| compound | space group | system | theory | remark | quadrupole coupling eQVzz/h of ²⁷Al [MHz] | net spin on the atom (in its Voronoi cell) [electrons] |
|---|---|---|---|---|---|---|
| sapphire (Al2O3) | - | (N_O–Ga_Al) defect complex, charge 0, spin 1/2, about C1 symmetry, nucleus: Al with 5 O at 1.84 to 2.02 Å and 1 N at 2.01 Å, 2.01 Å from the atom with the most spin | PBEsol on HSE06 geometries | - | -3.85 | 0.012 |
| wurtzite AlN | P63mc | Ti on Al's site next to Zr on Al's site, charge 0, spin 1, about Cs symmetry, nucleus: Al with 4 N at 1.86 to 1.89 Å, 5.46 Å from the atom with the most spin, mean of 2 alike | PBEsol on HSE06 geometries | the ground state is unsure | -2.05 | 0.006 |